We ran r²SCAN+D3(BJ) on S-site Cl (next to 3 Sn) in trigonal TiSnS<sub>2</sub>Se<sub>2</sub> (space group P3m1) (1-in-8 replacement) and found that its calculated E<sub>LUMO</sub> − E<sub>HOMO</sub> is 0.000 eV. When a neutral W monovacancy in ReO3-type WO<sub>3</sub> (calculated in a cell of 32 atoms) is calculated with DFT (PBE), the calculated E<sub>LUMO</sub> − E<sub>HOMO</sub> is 0.000 eV. We ran DFT (PBEsol) on hexagonal Na3Bi (space group P63/mmc) and found that its calculated E<sub>LUMO</sub> − E<sub>HOMO</sub> is 0.000 eV. When a neutral Ga monovacancy in orthorhombic In<sub>2</sub>GaN<sub>3</sub> (space group Imm2) (calculated in a cell of 30 atoms) is calculated with DFT (PBEsol), the calculated E<sub>LUMO</sub> − E<sub>HOMO</sub> is 0.086 eV. When Ge-site Bi in orthorhombic SiGe (space group Imm2) (1-in-16 replacement) is calculated with RPBE, the calculated E<sub>LUMO</sub> − E<sub>HOMO</sub> is 0.000 eV. We ran revTPSS on a neutral O vacancy (next to 6 Mg) in MgCdZnO3 (space group P-3m1) (48-atom cell) (remark: doubtful: the moment doesn't fit the electron count, so bands are partly filled on this k-mesh) and found that its calculated E<sub>LUMO</sub> − E<sub>HOMO</sub> is 0.000 eV. We ran HSE06@PBE on a neutral In monovacancy (4-fold site) in monoclinic InGaO<sub>3</sub> (space group Cm) (calculated in a cell of 30 atoms) and found that its calculated E<sub>LUMO</sub> − E<sub>HOMO</sub> is 0.964 eV, its net spin magnetization integrated over the cell is 3 μB and its largest single-site spin moment (m<sub>max</sub>) is 0.473 μB. When Y-site Ca in tetragonal YSc<sub>2</sub>InN<sub>4</sub> (space group I-4m2) (1-in-4 replacement) is calculated with r2SCAN meta-GGA, the calculated E<sub>LUMO</sub> − E<sub>HOMO</sub> is 0.000 eV. When monoclinic AlSi<sub>5</sub>Ge<sub>6</sub> (space group Cm) (distant dopant pair) is calculated with GFN1-xTB (tight binding), the calculated E<sub>LUMO</sub> − E<sub>HOMO</sub> is 0.000 eV. When rhombohedral Bi<sub>3</sub>Sb (space group R3m) ((0001) biaxial strain, ε<sub>∥</sub> = +1.5%) is calculated with DFT (PBEsol), the calculated E<sub>LUMO</sub> − E<sub>HOMO</sub> is 0.000 eV. We ran optB88-vdW on a neutral native S interstitial in sulphotsumoite (Bi<sub>3</sub>Te<sub>2</sub>S) (calculated in a cell of 36 atoms) and found that its calculated E<sub>LUMO</sub> − E<sub>HOMO</sub> is 0.000 eV. We ran r²SCAN0 on N substituting for O (4-fold site) in NaLiNb2O6 (space group R3) (1 in 24) and found that its calculated E<sub>LUMO</sub> − E<sub>HOMO</sub> is 3.157 eV, its net spin magnetization integrated over the cell is 1 μB and its largest single-site spin moment (m<sub>max</sub>) is 0.655 μB. We ran SCAN on SnGe9Si2 (space group P3m1) and found that its calculated E<sub>LUMO</sub> − E<sub>HOMO</sub> is 0.000 eV. We ran r2SCAN meta-GGA on P substituting for O in 2H-ScCuO2 (space group P63/mmc) (25% P) and found that its calculated E<sub>LUMO</sub> − E<sub>HOMO</sub> is 0.000 eV. When a neutral native Si interstitial in orthorhombic Ge<sub>3</sub>Si<sub>5</sub> (space group Amm2) (32-atom supercell at +4.5% (001) epitaxial strain) is calculated with MS2, the calculated E<sub>LUMO</sub> − E<sub>HOMO</sub> is 0.000 eV. When a neutral interstitial O atom in monoclinic Na<sub>2</sub>CuF<sub>4</sub> (space group P2<sub>1</sub>/c) (calculated in a cell of 28 atoms) is calculated with HSE06 hybrid DFT, the calculated E<sub>LUMO</sub> − E<sub>HOMO</sub> is 1.853 eV, the net spin magnetization integrated over the cell is 4 μB and the largest single-site spin moment (m<sub>max</sub>) is 1.012 μB. We ran DFT (PBE) on a neutral Si vacancy (site 3 of 3) in SnSi5Ge6 (space group Pmm2) (24-atom cell) and found that its calculated E<sub>LUMO</sub> − E<sub>HOMO</sub> is 0.000 eV. When a neutral Pb monovacancy in cubic Sn<sub>3</sub>PbTe<sub>4</sub> (space group Pm-3m) (calculated in a cell of 32 atoms) is calculated with r2SCAN meta-GGA, the calculated E<sub>LUMO</sub> − E<sub>HOMO</sub> is 0.000 eV. When a neutral Te vacancy (site 1 of 4) in SnGe4SeTe4 (space group Cm) (30-atom cell) is calculated with r2SCAN meta-GGA, the calculated E<sub>LUMO</sub> − E<sub>HOMO</sub> is 0.000 eV. When ZnCd2Hg3S3Te3 (space group Cm) is calculated with HSE06 hybrid DFT, the calculated E<sub>LUMO</sub> − E<sub>HOMO</sub> is 0.184 eV. We ran DFT-LDA on S-site N in hexagonal MoSSe (space group P-6m2) (12.5% N-doped) and found that its calculated E<sub>LUMO</sub> − E<sub>HOMO</sub> is 0.000 eV. When Mg-site Li in tetragonal Mg<sub>2</sub>ZnO<sub>3</sub> (space group I4/mmm) (10% Li-doped, under +1.6% (001) epitaxial strain) is calculated with r2SCAN meta-GGA, the calculated E<sub>LUMO</sub> − E<sub>HOMO</sub> is 0.000 eV. When orthorhombic InGa<sub>3</sub>As<sub>4</sub> (space group Amm2) is calculated with DFT (PBEsol), the calculated E<sub>LUMO</sub> − E<sub>HOMO</sub> is 0.000 eV. We ran DFT (PBEsol) on trigonal Ge<sub>7</sub>Si (space group P3m1) and found that its calculated E<sub>LUMO</sub> − E<sub>HOMO</sub> is 0.057 eV.